Computed values

Q: What does r²SCAN give for AuLa4Ge3 [Pmm2]?
A: The states at Fermi level with spin-orbit coupling is 0.53 per eV per atom.

Task: estimate the r2SCAN+rVV10 result for GaAuTe3 [P-1].
Answer: bulk over shear modulus 2.03, longitudinal sound speed 2.33 km/s, transverse sound speed 1.27 km/s, mean sound speed 1.42 km/s, Debye temperature 136 K and minimum lattice thermal conductivity 0.28 W/(m K)

Q: What does r²SCAN give for Pt3PdLa2Ge4 [P-4m2]?
A: The interband ε2 (0.5 eV) is 57, the interband ε2 (0.75 eV) is 51, the interband ε2 (1 eV) is 31, the interband ε2 (1.25 eV) is 24, the interband ε2 (1.5 eV) is 18 and the interband ε2 (2 eV) is 11.

Task: estimate the r²SCAN result for LaNaSiO4 [Pnma].
Answer: energy above hull 7 meV/atom, cohesive energy 6.17 eV/atom and density 4.52 g/cm³

Q: What does r²SCAN give for VCrLa2S6 [P2_1/c]?
A: The magnetisation is 0.28 T.

Q: What does r²SCAN give for Ga3Ni2Ba [Cmcm]?
A: The states at the Fermi level per eV per atom of its element (Ba 5d) is 0.48, the states at the Fermi level per eV per atom of its element (Ni 3d) is 0.58, the states at the Fermi level per eV per atom of its element (Ga 4s) is 0.020 and the states at the Fermi level per eV per atom of its element (Ga 4p) is 0.33.

Q: What does r2SCAN+rVV10 shifted to the HSE06 gap give for C12H8Br2MnN4 [Pnnm]?
A: The onset of direct absorption at 1 per μm is 2.82 eV, the calculated onset above band gap is 0.05 eV, the onset of direct absorption at 10 per μm is 4.86 eV, the direct absorption at 589 nm is 0.00 per μm and the efficiency of an ideal solar cell 0.5 μm thick by direct absorption is 5.5 %.

Q: What does r2SCAN+SOC give for Tl2Sn2Si2O7 [P-3m1]?
A: The valence spin splitting is 0.00 meV, the valence spin splitting coefficient α is 0.00 eV Å, the conduction spin splitting is 0.00 meV and the conduction spin splitting coefficient α is 0.00 eV Å.

Q: What does r2SCAN+SOC give for Lu2LiRbO4 [Cmcm]?
A: The r2SCAN gap with the coupling is 3.93 eV.

Q: What does r²SCAN give for HfNbB3 [Cmcm]?
A: The states at the Fermi level per eV per atom of its element (Hf 5d) is 0.18, the states at the Fermi level per eV per atom of its element (Nb 4d) is 0.38 and the states at the Fermi level per eV per atom of its element (B 2p) is 0.046.

Q: What does r²SCAN give for Ta3ScPb4O13 [R3m]?
A: The quadrupole coupling size (Ta) is 1341 MHz and the highest NQR line (Ta) is 277 MHz.

Q: What does r²SCAN give for Ga2ZnMn3 [P4/mmm]?
A: The site moments (Zn) is -0.11 μB.

Task: estimate the r²SCAN result for Pt3In2Sn2 [C2/m].
Answer: bulk modulus 117 GPa

Q: What does r²SCAN give for Bi3O2(AsO4)2 [P-1]?
A: The mean Bader basin volume (Bi) is 17.5 Å³, the mean Bader basin volume (As) is 7.7 Å³ and the mean Bader basin volume (O) is 14.2 Å³.

Task: estimate the r²SCAN result for Pd4Ni3V2 [C2/m].
Answer: mean Bader basin volume (V) 9.6 Å³, mean Bader basin volume (Ni) 11.7 Å³ and mean Bader basin volume (Pd) 15.6 Å³

Task: estimate the r²SCAN result for Ga4RhFeY2 [Amm2].
Answer: states at the Fermi level per eV per atom of its element (Y 4d) 0.49, states at the Fermi level per eV per atom of its element (Fe 3d) 0.83, states at the Fermi level per eV per atom of its element (Rh 4d) 0.39, states at the Fermi level per eV per atom of its element (Ga 4s) 0.026 and states at the Fermi level per eV per atom of its element (Ga 4p) 0.23

Q: What does r2SCAN+rVV10 give for C8H5Br2NO4 [P2_1/c]?
A: The field gradient Vzz (N) is -2.20 ×10²¹ V/m², the field gradient's asymmetry (N) is 0.21, the quadrupole coupling size (N) is 1.09 MHz and the highest NQR line (N) is 0.872 MHz.

Task: estimate the r2SCAN+rVV10 result for C16H17N3O3 [P-1].
Answer: volume 9.3 Å³/atom

Task: estimate the r2SCAN shifted to the HSE06 gap result for Zn3(HPO4)(SeO3)2·H2O [P-1].
Answer: refractive index at 589 nm (at 48° from c) 1.74, refractive index at 589 nm (at 28° from a) 1.75 and refractive index at 589 nm (at 28° from b) 1.80

Task: estimate the r²SCAN result for EuLiAs [Pnma].
Answer: calculated band gap 0.00 eV

Q: What does r²SCAN give for Sr2Al2Ge2P [C2/m]?
A: The resistivity times mean free path along worst axis is 78.5 ×10⁻¹⁶ Ω m².

Q: What does r2SCAN+U give for MoScCa2O6 [P2_1/c]?
A: The elastic constant (C44) is 85.4 GPa, the elastic constant (C55) is 81.7 GPa, the elastic constant (C66) is 101 GPa, the elastic constant (C15) is 2.8 GPa, the elastic constant (C25) is -1.3 GPa and the elastic constant (C35) is -4.4 GPa.

Task: estimate the r2SCAN+U result for SrCr(PO4)2 [P-1].
Answer: mean Bader basin volume (Sr) 17.3 Å³, mean Bader basin volume (Cr) 7.2 Å³, mean Bader basin volume (P) 2.8 Å³ and mean Bader basin volume (O) 15.2 Å³

Task: estimate the r2SCAN shifted to the HSE06 gap result for Nb4Sr5O15 [P-3m1].
Answer: refractive index at long wavelengths 2.10, electronic permittivity 4.40, refractive index at 589 nm 2.15, birefringence at long wavelengths 0.093, birefringence at 589 nm 0.102 and Abbe number 27

Task: estimate the r2SCAN+rVV10 result for FrCdCl3 [Pm-3m].
Answer: electron density of states mass 0.27 m_e, effective density of conduction states at 300 K 3.6e+18 per cm³, distance to the next conduction band 3.85 eV, hole mass 0.89 m_e, hole density of states mass 4.9 m_e and effective density of valence states at 300 K 2.7e+20 per cm³

Q: What does r²SCAN give for Li2B12H12 [P2_1/c]?
A: The mean Bader charge (Li) is 0.91 e, the mean Bader charge (B) is 0.50 e and the mean Bader charge (H) is -0.65 e.

Task: estimate the r²SCAN result for Pd5CaSi [P4/mmm].
Answer: interband ε2 (0.5 eV) 11, interband ε2 (0.75 eV) 25, interband ε2 (1 eV) 27, interband ε2 (1.25 eV) 25, interband ε2 (1.5 eV) 21 and interband ε2 (2 eV) 21

Task: estimate the r2SCAN+rVV10 result for W3Se4S2 [P-6m2].
Answer: hole mass (in the ab plane) 0.71 m_e and hole mass (along c) 1.6 m_e

Q: What does r2SCAN+rVV10 give for BiSrNaSe3 [P2_1/m]?
A: The electron mass (along b) is 0.16 m_e, the electron mass (at 10° from a) is 0.89 m_e and the electron mass (at 10° from the normal to the ab plane) is 1.3 m_e.

Q: What does r²SCAN give for CoCu7Sr4Ba4O24 [Cm]?
A: The magnetic moment is 0.04 μB/atom.

Task: estimate the r²SCAN result for Ca3Sc2Ge3O12 [Ia-3d].
Answer: quadrupole coupling size (Sc) 4.69 MHz, highest NQR line (Sc) 1.00 MHz, field gradient Vzz (Ge) -4.45 ×10²¹ V/m², field gradient's asymmetry (Ge) 0.00, quadrupole coupling size (Ge) 21.1 MHz and highest NQR line (Ge) 3.51 MHz

Q: What does r²SCAN give for Y3Rh4P4 [Immm]?
A: The nearest neighbours (Rh–P) is 2.41 Å and the nearest neighbours (Y–P) is 2.83 Å.